{"formula": "Ag3Ni3Sn2", "sg": "P4mm", "xc": "SevenNet-0 (machine-learned potential)", "Voigt–Reuss–Hill shear modulus [GPa]": 15.83, "aggregate Young's modulus Y (VRH) [GPa]": 45.04, "polycrystalline Poisson's ratio ν (Hill average)": 0.423, "longitudinal sound velocity vl (polycrystalline) [km s⁻¹]": 3.550, "polycrystalline transverse sound velocity [km s⁻¹]": 1.300, "Debye temperature from elastic wave velocities [K]": 173.2}
{"formula": "FePt3Pd2", "sg": "No. 47", "xc": "MACE-MPA-0 (machine-learned potential)", "Voigt–Reuss–Hill shear modulus [GPa]": 70.59, "aggregate Young's modulus Y (VRH) [GPa]": 190.3}